Calculated properties

Q: What does r2SCAN+rVV10 give for one CH4 molecule in amorphous phase of Si4O5N2 (at one cell's bottleneck, in a ring of 8 Si, 3 N and 5 O atoms, centred 1.9 Å from the nearest atom of the undisturbed glass, closest contact H to O 2.10 Å, at the transition state) (remark: a learned potential made the glass)?
A: The harmonic vibrational frequency of the guest's 13th highest mode with the glass atoms frozen is 280 cm-1 and the harmonic vibrational frequency of the guest's 14th highest mode with the glass atoms frozen is 250 cm-1.

Q: What does r2SCAN+rVV10 give for one Ar atom in amorphous hydrogenated silicon carbonitride (a-SiCN:H) containing 21 at.% hydrogen (Si46N32C26H28 model) (at one cell's lowest site, centred 2.22 Å from the nearest atom of the undisturbed glass, closest contact Ar to H 2.26 Å, at rest) (remark: the glass is a bond-switching model)?
A: The highest harmonic frequency of the guest (host atoms fixed) is 160 cm-1, the harmonic wavenumber ν̃ of the 2nd highest guest mode in a rigid glass matrix is 140 cm-1 and the 3rd largest harmonic wavenumber of the guest species with the host immobilized is 90 cm-1.

Q: What does r2SCAN+rVV10 give for one H2 molecule in hydrogenated amorphous carbon with 36 atomic percent hydrogen (simulated as C96H54) (at one cell's lowest site, centred 2.8 Å from the nearest atom of the undisturbed glass, closest contact H to H 2.56 Å, at rest) (remark: the glass is a bond-switching model)?
A: The highest harmonic frequency of the guest (host atoms fixed) is 4340 cm-1, the harmonic wavenumber ν̃ of the 2nd highest guest mode in a rigid glass matrix is 160 cm-1 and the 3rd largest harmonic wavenumber of the guest species with the host immobilized is 150 cm-1.

Q: What does r2SCAN+rVV10 give for one H2 molecule in amorphous SiO2 (at one cell's lowest site, centred 3.12 Å from the nearest atom of the undisturbed glass, closest contact H to O 2.80 Å, at rest) (remark: a learned potential made the glass)?
A: The highest harmonic frequency of the guest (host atoms fixed) is 4350 cm-1, the harmonic wavenumber ν̃ of the 2nd highest guest mode in a rigid glass matrix is 260 cm-1, the 3rd largest harmonic wavenumber of the guest species with the host immobilized is 220 cm-1 and the harmonic vibrational frequency of the guest's 4th highest mode with the glass atoms frozen is 150 cm-1.

Task: estimate the r2SCAN+rVV10 result for one CH4 molecule in organosilicate glass (SiCOH) with 25% of its bridges as Si-CH2-Si (Si32C16O48H32 model) (at one cell's bottleneck, centred 1.63 Å from the nearest atom of the undisturbed glass, closest contact H to H 1.97 Å, at the transition state) (remark: the glass is a bond-switching model; one of the path's saddles is unconfirmed, so the barrier may be too low).
Answer: harmonic vibrational frequency of the guest's 13th highest mode with the glass atoms frozen 240 cm-1 and harmonic vibrational frequency of the guest's 14th highest mode with the glass atoms frozen 130 cm-1

Task: estimate the r2SCAN+rVV10 result for one triplet O2 molecule in amorphous SiOCN with 11 at.% H (Si40O40N18C10H14 model) (at one cell's bottleneck, in a ring of 7 Si, 2 N and 5 O atoms, centred 1.73 Å from the nearest atom of the undisturbed glass, closest contact O to O 2.37 Å, at the transition state) (remark: the glass is a bond-switching model; the search can miss sites where the gas takes an electron or reacts).
Answer: highest harmonic frequency of the guest (host atoms fixed) 1600 cm-1, harmonic wavenumber ν̃ of the 2nd highest guest mode in a rigid glass matrix 340 cm-1, 3rd largest harmonic wavenumber of the guest species with the host immobilized 330 cm-1, harmonic vibrational frequency of the guest's 4th highest mode with the glass atoms frozen 220 cm-1 and harmonic vibrational frequency of the guest's 5th highest mode with the glass atoms frozen 180 cm-1

Task: estimate the r2SCAN+rVV10 result for one Kr atom in Si27C18O45H54 model of organosilicate glass (SiCOH) with a methyl-to-silicon ratio of 2:3 (at one cell's lowest site, centred 3.06 Å from the nearest atom of the undisturbed glass, closest contact Kr to H 3.27 Å, at rest) (remark: the glass is a bond-switching model).
Answer: highest harmonic frequency of the guest (host atoms fixed) 60 cm-1, harmonic wavenumber ν̃ of the 2nd highest guest mode in a rigid glass matrix 50 cm-1 and 3rd largest harmonic wavenumber of the guest species with the host immobilized 30 cm-1

Q: What does r2SCAN+rVV10 give for one H2O molecule in hydrogenated amorphous silicon (a-Si:H) containing 10% hydrogen (H12Si108 supercell) (at one cell's lowest site, centred 2.81 Å from the nearest atom of the undisturbed glass, closest contact H to Si 2.52 Å, at rest) (remark: a learned potential made the glass; for the intact gas, which may also react with the glass)?
A: The harmonic vibrational frequency of the guest's 7th highest mode with the glass atoms frozen is 190 cm-1, the harmonic vibrational frequency of the guest's 8th highest mode with the glass atoms frozen is 130 cm-1 and the harmonic vibrational frequency of the guest's 9th highest mode with the glass atoms frozen is 100 cm-1.

Q: What does r2SCAN+rVV10 give for one CO2 molecule in hydrogenated amorphous silicon nitride (SiN:H) with 20% H (modelled as Si44N62H26) (at one cell's lowest site, centred 2.61 Å from the nearest atom of the undisturbed glass, closest contact O to H 2.14 Å, at rest) (remark: the glass is a bond-switching model; for the intact gas, which may also react with the glass)?
A: The highest harmonic frequency of the guest (host atoms fixed) is 2410 cm-1, the harmonic wavenumber ν̃ of the 2nd highest guest mode in a rigid glass matrix is 1360 cm-1, the 3rd largest harmonic wavenumber of the guest species with the host immobilized is 620 cm-1, the harmonic vibrational frequency of the guest's 4th highest mode with the glass atoms frozen is 620 cm-1, the harmonic vibrational frequency of the guest's 5th highest mode with the glass atoms frozen is 110 cm-1 and the harmonic vibrational frequency of the guest's 6th highest mode with the glass atoms frozen is 80 cm-1.

Q: What does r2SCAN+rVV10 give for one He atom in Si42C10O64 model of amorphous silicon oxycarbide containing 9 at.% carbon and no hydrogen (at one cell's lowest site, centred 2.97 Å from the nearest atom of the undisturbed glass, closest contacts He to O 2.98 Å and He to O 2.98 Å, at rest) (remark: the glass is a bond-switching model)?
A: The highest harmonic frequency of the guest (host atoms fixed) is 110 cm-1 and the harmonic wavenumber ν̃ of the 2nd highest guest mode in a rigid glass matrix is 70 cm-1.

Q: What does r2SCAN+rVV10 give for one NH3 molecule in organosilicate glass (SiCOH) with one methyl group to each Si (modelled as Si22C22O33H66) (at one cell's lowest site, centred 2.28 Å from the nearest atom of the undisturbed glass, closest contact H to H 2.31 Å, at rest) (remark: the glass is a bond-switching model)?
A: The harmonic vibrational frequency of the guest's 7th highest mode with the glass atoms frozen is 350 cm-1, the harmonic vibrational frequency of the guest's 8th highest mode with the glass atoms frozen is 250 cm-1, the harmonic vibrational frequency of the guest's 9th highest mode with the glass atoms frozen is 170 cm-1, the harmonic vibrational frequency of the guest's 10th highest mode with the glass atoms frozen is 130 cm-1, the harmonic vibrational frequency of the guest's 11th highest mode with the glass atoms frozen is 120 cm-1 and the harmonic vibrational frequency of the guest's 12th highest mode with the glass atoms frozen is 90 cm-1.

Q: What does r2SCAN+rVV10 give for one H2O molecule in amorphous Si2N2O (at one cell's bottleneck, in a ring of 7 Si, 5 N and 2 O atoms, centred 1.79 Å from the nearest atom of the undisturbed glass, closest contact H to O 1.42 Å, at the transition state) (remark: a learned potential made the glass; for the intact gas, which may also react with the glass)?
A: The highest harmonic frequency of the guest (host atoms fixed) is 3510 cm-1, the harmonic wavenumber ν̃ of the 2nd highest guest mode in a rigid glass matrix is 2590 cm-1, the 3rd largest harmonic wavenumber of the guest species with the host immobilized is 1620 cm-1, the harmonic vibrational frequency of the guest's 4th highest mode with the glass atoms frozen is 1220 cm-1, the harmonic vibrational frequency of the guest's 5th highest mode with the glass atoms frozen is 970 cm-1 and the harmonic vibrational frequency of the guest's 6th highest mode with the glass atoms frozen is 670 cm-1.

Task: estimate the r2SCAN+rVV10 result for one Ar atom in amorphous phase of TiO2 (at one cell's bottleneck, in a ring of 5 Ti and 5 O atoms, centred 1.62 Å from the nearest atom of the undisturbed glass, closest contact Ar to O 2.44 Å, at the transition state) (remark: a learned potential made the glass; bonds of the glass change).
Answer: highest harmonic frequency of the guest (host atoms fixed) 320 cm-1 and harmonic wavenumber ν̃ of the 2nd highest guest mode in a rigid glass matrix 240 cm-1

Q: What does r2SCAN+rVV10 give for one N2 molecule in amorphous phase of ZrO2 (at one cell's bottleneck, in a ring of 4 Zr and 4 O atoms, centred 1.52 Å from the nearest atom of the undisturbed glass, closest contact N to O 2.05 Å, at the transition state) (remark: a learned potential made the glass; for the intact gas, which may also react with the glass; a lower path may be missing)?
A: The highest harmonic frequency of the guest (host atoms fixed) is 2200 cm-1, the harmonic wavenumber ν̃ of the 2nd highest guest mode in a rigid glass matrix is 490 cm-1, the 3rd largest harmonic wavenumber of the guest species with the host immobilized is 450 cm-1, the harmonic vibrational frequency of the guest's 4th highest mode with the glass atoms frozen is 440 cm-1 and the harmonic vibrational frequency of the guest's 5th highest mode with the glass atoms frozen is 310 cm-1.

Q: What does r2SCAN+rVV10 give for one triplet O2 molecule in amorphous SiO2 containing one OH for every six silicon atoms (simulated as Si36O75H6) (at one cell's bottleneck, in a ring of 11 Si and 11 O atoms, centred 1.69 Å from the nearest atom of the undisturbed glass, closest contact O to O 2.45 Å, at the transition state) (remark: the glass is a bond-switching model; the search can miss sites where the gas takes an electron or reacts)?
A: The highest harmonic frequency of the guest (host atoms fixed) is 1620 cm-1, the harmonic wavenumber ν̃ of the 2nd highest guest mode in a rigid glass matrix is 290 cm-1, the 3rd largest harmonic wavenumber of the guest species with the host immobilized is 270 cm-1, the harmonic vibrational frequency of the guest's 4th highest mode with the glass atoms frozen is 160 cm-1 and the harmonic vibrational frequency of the guest's 5th highest mode with the glass atoms frozen is 130 cm-1.

Task: estimate the r2SCAN+rVV10 result for one NH3 molecule in organosilicate glass (SiCOH) with one methyl group to three Si (modelled as Si30C10O55H30) (at one cell's bottleneck, centred 2.13 Å from the nearest atom of the undisturbed glass, closest contact H to O 1.85 Å, at the transition state) (remark: the glass is a bond-switching model; what the saddle joins is unconfirmed; a lower path may be missing; the top is approximate, as no saddle converged).
Answer: harmonic vibrational frequency of the guest's 7th highest mode with the glass atoms frozen 380 cm-1, harmonic vibrational frequency of the guest's 8th highest mode with the glass atoms frozen 340 cm-1, harmonic vibrational frequency of the guest's 9th highest mode with the glass atoms frozen 300 cm-1, harmonic vibrational frequency of the guest's 10th highest mode with the glass atoms frozen 240 cm-1 and harmonic vibrational frequency of the guest's 11th highest mode with the glass atoms frozen 160 cm-1

Task: estimate the r2SCAN+rVV10 result for one H2 molecule in hydrogenated amorphous silicon carbide (SiC:H) with 42% H (modelled as Si40C44H60) (at one cell's bottleneck, centred 1.23 Å from the nearest atom of the undisturbed glass, closest contact H to H 1.76 Å, at the transition state) (remark: the glass is a bond-switching model).
Answer: highest harmonic frequency of the guest (host atoms fixed) 4370 cm-1, harmonic wavenumber ν̃ of the 2nd highest guest mode in a rigid glass matrix 600 cm-1, 3rd largest harmonic wavenumber of the guest species with the host immobilized 430 cm-1, harmonic vibrational frequency of the guest's 4th highest mode with the glass atoms frozen 410 cm-1 and harmonic vibrational frequency of the guest's 5th highest mode with the glass atoms frozen 250 cm-1

Task: estimate the r2SCAN+rVV10 result for one H2O molecule in P-doped silica glass (PSG, atomic P/Si = 1/8, Si32P4O74 supercell) (at one cell's bottleneck, in a ring of 6 Si, 1 P and 7 O atoms, centred 2.32 Å from the nearest atom of the undisturbed glass, closest contact H to O 2.05 Å, at the transition state) (remark: the glass is a bond-switching model; one of the path's saddles is unconfirmed, so the barrier may be too low).
Answer: highest harmonic frequency of the guest (host atoms fixed) 3860 cm-1, harmonic wavenumber ν̃ of the 2nd highest guest mode in a rigid glass matrix 3760 cm-1, 3rd largest harmonic wavenumber of the guest species with the host immobilized 1620 cm-1, harmonic vibrational frequency of the guest's 4th highest mode with the glass atoms frozen 440 cm-1, harmonic vibrational frequency of the guest's 5th highest mode with the glass atoms frozen 290 cm-1 and harmonic vibrational frequency of the guest's 6th highest mode with the glass atoms frozen 260 cm-1

Q: What does r2SCAN+rVV10 give for one He atom in amorphous Ta2O5 (at one cell's bottleneck, in a ring of 6 Ta and 6 O atoms, centred 1.83 Å from the nearest atom of the undisturbed glass, closest contact He to O 2.04 Å, at the transition state) (remark: a learned potential made the glass)?
A: The highest harmonic frequency of the guest (host atoms fixed) is 730 cm-1 and the harmonic wavenumber ν̃ of the 2nd highest guest mode in a rigid glass matrix is 490 cm-1.

Q: What does r2SCAN+rVV10 give for one Ar atom in amorphous sp²-bonded BN (at one cell's lowest site, centred 2.79 Å from the nearest atom of the undisturbed glass, closest contact Ar to N 2.97 Å, at rest) (remark: the glass is a bond-switching model)?
A: The highest harmonic frequency of the guest (host atoms fixed) is 170 cm-1, the harmonic wavenumber ν̃ of the 2nd highest guest mode in a rigid glass matrix is 120 cm-1 and the 3rd largest harmonic wavenumber of the guest species with the host immobilized is 90 cm-1.

Q: What does r2SCAN+rVV10 give for one Ar atom in borosilicate glass (BSG) with 4 B atoms per 15 Si atoms (Si30B8O72 cell) (at one cell's lowest site, centred 3.02 Å from the nearest atom of the undisturbed glass, closest contact Ar to O 3.20 Å, at rest) (remark: the glass is a bond-switching model)?
A: The highest harmonic frequency of the guest (host atoms fixed) is 80 cm-1, the harmonic wavenumber ν̃ of the 2nd highest guest mode in a rigid glass matrix is 60 cm-1 and the 3rd largest harmonic wavenumber of the guest species with the host immobilized is 50 cm-1.

Q: What does r2SCAN+rVV10 give for one H2O molecule in amorphous Al2SiO5 (at one cell's lowest site, centred 2.23 Å from the nearest atom of the undisturbed glass, closest contact H to O 1.61 Å, at rest) (remark: a learned potential made the glass; bonds of the glass change; for the intact gas, which may also react with the glass)?
A: The highest harmonic frequency of the guest (host atoms fixed) is 3700 cm-1, the harmonic wavenumber ν̃ of the 2nd highest guest mode in a rigid glass matrix is 2950 cm-1, the 3rd largest harmonic wavenumber of the guest species with the host immobilized is 1640 cm-1, the harmonic vibrational frequency of the guest's 4th highest mode with the glass atoms frozen is 870 cm-1, the harmonic vibrational frequency of the guest's 5th highest mode with the glass atoms frozen is 790 cm-1 and the harmonic vibrational frequency of the guest's 6th highest mode with the glass atoms frozen is 470 cm-1.